Calculated properties

At the PBEsol level, α-tungstic oxide [P4/ncc, no. 130] shows a total-energy difference E − E_P-421m of 2.80 meV per atom. At the TPSS level, tungsten triselenide [P4/ncc, no. 130] (remark: doubtful: it includes the strain energy of another functional's geometry) shows a total-energy difference E − E_P-421m of -98.65 meV per atom.